Simulation summary

Calculations on an unsupported 6-cation-layer slab model of the rutile (P42/mnm) TiO$_{2}$ (110) surface (2×1 in-plane supercell, bare slab, 1 Ta replacing Ti plus 1 N replacing O in a 38 Å² cell, dopants one cation layer below the surface) with LDA on r²SCAN+rVV10 geometries (remark: the same calculation in r2SCAN+rVV10 missed its lab check) yield a ΔE$_{seg}$ from the slab center, negative if favorable of -0.151 eV per Ta. Calculations on a free-standing (001) film of 6 cation layers cut from polar orthorhombic (Pca21) Hf0.5Zr0.5O2 (polar axis c, Hf and Zr in alternate planes, 1×2 cell, with 2 × (OH⁻ added on the positive face and H⁺ added on the negative face), doped with 1 Ta for Hf and 1 N for O per 53 Å² cell, dopants in the outermost cation layer at the polarization's positive face) with r²SCAN+rVV10 (remark: this method missed its lab check; includes a lasting rearrangement of the host) yield a ΔE$_{seg}$ from the slab center, negative if favorable of -1.429 eV per Ta.